First-principles data

With PBEsol, we obtain for intermetallic WMoPt₂ in P4/mmm an elastic constant C13 of 216.6 GPa, an elastic constant C33 of 507.3 GPa, an elastic constant C44 of 205.4 GPa, a Poisson's ratio from the Hill-averaged bulk and shear moduli of 0.280, a speed of sound (longitudinal, polycrystalline) of 5.347 km/s and a S-wave velocity of the polycrystalline material of 2.956 km/s.
Calculations on PbO in P63mc with r²SCAN+rVV10 yield a density ρ of 8.784 g/cm3, a nearest-neighbor distance averaged over all atoms of 2.344 Å, an a-axis lattice constant of 4.201 Å, a c of 5.523 Å and a shortest distance between lead and a neighbouring atom of 2.344 Å. As measured, PbO (litharge, P4/nmm) has a density of 9.14 g/cm³.
Calculations on intermetallic ScRh₄In₃ in Pmmm with BLYP (remark: doubtful: it includes the strain energy of another functional's geometry) yield a ΔH_f of -0.5 eV atom⁻¹.
With MACE-MPA-0 (machine-learned potential), we obtain for cesium nickel fluoride (CsNiF₃) in Pm3̄m (remark: not the ground state) an elastic Debye temperature θ_D of 313.7 K.
Calculations on intermetallic Y₅ZrZn₆ in Immm with HSE06 (remark: doubtful: it includes the strain energy of another functional's geometry) yield a ΔH_f of -0.3 eV atom⁻¹.
Calculations on intermetallic Ru₂Co₃Rh in Pmm2 with PBEsol yield a spectral reflectance at 589 nm of 76.05 %, a n(589 nm) of 3.011, an Im(ñ) at 589 nm of 5.848, a n(193 nm) of 0.931 and an Im(ñ) at 193 nm of 2.187.
With GFN1-xTB (tight binding), we obtain for intermetallic HfPt₈ in I4/mmm a min. optical phonon freq. at Γ (imag. as negative) of 61.56 cm⁻¹.
With r2SCAN, we obtain for ruthenium silicide (RuSi) in P4/nmm a ΔH_f of -0.5 eV atom⁻¹. When RuSi (phase not stated) is measured, the formation enthalpy is -84.5 kJ/mol (298 K).
With PET-OMat-S (machine-learned potential), we obtain for intermetallic Cr₂Pt₃Cu in P4/mmm a min. optical phonon freq. at Γ (imag. as negative) of 66.38 cm⁻¹.
Calculations on intermetallic CeFe₂Zn₃ in P6/mmm with PBEsol (remark: doubtful) yield an average volume per atom of 15 Å3/atom.
Calculations on PdCu4Ag2In2 in C2/m with SOGGA yield a ΔH_f of -0.1 eV atom⁻¹.
Calculations on PrRhNiGeSb in P4/nmm with PET-OMat-S (machine-learned potential) yield a bulk elastic modulus of 113 GPa.
With r²SCAN+rVV10, we obtain for lutetium iridium iron boride (LuIrFeB₂) in I4̄m2 a D(E) averaged from about 0.2 eV below to about 0.2 eV above E_F of 0.503 states/eV per atom.
With r2SCAN, we obtain for intermetallic Pd₂CuSn in P4/mmm (4 GPa) an average volume per atom of 15 Å3/atom.
With HSE06, we obtain for Ruddlesden-Popper Ba₂SnO₄ (+2% uniaxial deformation along [110], cell otherwise fixed) a nearest-neighbor distance averaged over all atoms of 2.237 Å, a shortest Sn–neighbor distance in the first coordination shell of 2.057 Å and a first-shell Sn bond distance (max.) of 2.098 Å.
Calculations on hafnium zirconium oxide (Hf₂ZrO) in Cc ((001)-plane biaxial strain: +1%, cell clamped out of plane) with r2SCAN yield a nearest-neighbor distance averaged over all atoms of 2.260 Å, a shortest O–neighbor distance in the first coordination shell of 2.248 Å and a first-shell O bond distance (max.) of 2.288 Å.